Simulation summary

We ran DD-r2SCANH+SOC on GaAlSeS [P3m1] and found that its calculated largest eigenvalue gap in the neighborhood of the Fermi level is 2.498 eV and its calculated E_LUMO − E_HOMO is 2.498 eV.
When KLi6TaO6 [R-3m] is calculated with MS-PBEl, the calculated largest eigenvalue gap in the neighborhood of the Fermi level is 4.816 eV and the calculated E_LUMO − E_HOMO is 4.816 eV.
We ran HSE on a neutral H interstitial in CdZn2O3 [Cc] (36-atom cell) and found that its calculated largest eigenvalue gap in the neighborhood of the Fermi level is 1.499 eV and its calculated E_LUMO − E_HOMO is 0.000 eV.
When K4Y2Sb2Se7I [Cm] (widely separated impurity pair) is calculated with HSE, the calculated largest eigenvalue gap in the neighborhood of the Fermi level is 1.625 eV and the calculated E_LUMO − E_HOMO is 1.625 eV.